Simulation summary

At the hybrid DFT (HSE06) level, the C_Si–Ge_Si pair in quartz (silica) (P3221) (charge -1, spin 1/2, about C1 symmetry, nucleus: O with 1 C at 1.40 Å and 1 Si at 1.62 Å, 4.07 Å from the atom with the most spin) (remark: this charge is never the stable one) shows a net p-electron spin within the atom's projector augmented-wave sphere of 0.013 electrons.

At the hybrid DFT (HSE06) level, the C_O defect in ferroelectric orthorhombic hafnium oxide (charge -1, spin 1/2, on the O site with 4 Hf at a mean 2.18 Å, about C1 symmetry, nucleus: O with 4 Hf at 2.12 to 2.26 Å, 2.53 Å from the atom with the most spin) (remark: the electron may be partly the host's own) shows a net p-electron spin within the atom's projector augmented-wave sphere of 0.050 electrons.

According to hybrid DFT (HSE06), the C_i defect in beta-silicon nitride (charge +3, spin 1/2, about Cs symmetry, nucleus: N with 1 C at 1.41 Å and 2 Si at 1.73 Å, 1.41 Å from the atom with the most spin) has a net p-electron spin within the atom's projector augmented-wave sphere of 0.083 electrons.